Computed values

Compound	Symmetry	System	Functional	Remark	Result
Rb2NaP	P6_3/mmc, hexagonal	+1.5% biaxial strain in the (0001) plane, other dimensions held	r2SCAN	-	elastic strain energy 2.064 meV atom⁻¹; avg. in-plane stress (+ = tension) 0.629 GPa
TiV2MoO6	R3, rhombohedral	+2.4% biaxial strain in the (11-20) plane, other dimensions held	r2SCAN	doubtful: two programs disagree under PBEsol	elastic strain energy 17.45 meV atom⁻¹
Cd4Zn3S5Te2	R3m, rhombohedral	+0.5% biaxial strain in the (0001) plane	PET-OMat-S+D3(BJ) (machine-learned potential)	-	elastic strain energy 0.329 meV atom⁻¹; avg. in-plane stress (+ = tension) 0.417 GPa
Mg3ZnO4	R-3m	-1.5% uniaxial strain along [0001], other dimensions held	PBEsol	-	elastic strain energy 2.568 meV atom⁻¹; applied uniaxial stress (σ > 0 for tension) -5.113 GPa
pyrite palladium diselenide	-	+2.25% biaxial strain in the (001) plane, other dimensions held	PET-OMAD-S (machine-learned potential)	-	elastic strain energy 10.94 meV atom⁻¹; avg. in-plane stress (+ = tension) 3.775 GPa
Ga2TeS	P6_3mc, hexagonal	+2.4% biaxial strain in the (0001) plane	LDA	-	elastic strain energy 8.774 meV atom⁻¹; avg. in-plane stress (+ = tension) 2.315 GPa
Ga2AlInAs3Sb	Cm, monoclinic	+1% biaxial strain in the (100) plane	vdW-DF2	-	elastic strain energy 1.686 meV atom⁻¹; avg. in-plane stress (+ = tension) 0.953 GPa
Sr3Al2O6	I4/mmm	+1.6% biaxial strain in the (001) plane	rigid-ion Morse (force field)	-	elastic strain energy 5.355 meV atom⁻¹; avg. in-plane stress (+ = tension) 3.984 GPa
CdHg2Zn2Se5	I-4m2, tetragonal	+2% biaxial strain in the (001) plane	r2SCAN+SOC	-	elastic strain energy 3.337 meV atom⁻¹; avg. in-plane stress (+ = tension) 0.998 GPa
Cu3VS3Se	R3m, rhombohedral	+1.5% uniaxial strain along [11-20]	PET-OMat-S (machine-learned potential)	-	elastic strain energy 0.769 meV atom⁻¹; applied uniaxial stress (σ > 0 for tension) 0.842 GPa
Ta4NbW	C2/m, monoclinic	+1.6% biaxial strain in the (010) plane, other dimensions held	PET-OMAD-S (machine-learned potential)	-	elastic strain energy 10.20 meV atom⁻¹; avg. in-plane stress (+ = tension) 5.774 GPa
Ba4SrTe5	R-3m, rhombohedral	+3.6% uniaxial strain along [0001], other dimensions held	rev-vdW-DF2	-	elastic strain energy 8.573 meV atom⁻¹; applied uniaxial stress (σ > 0 for tension) 1.792 GPa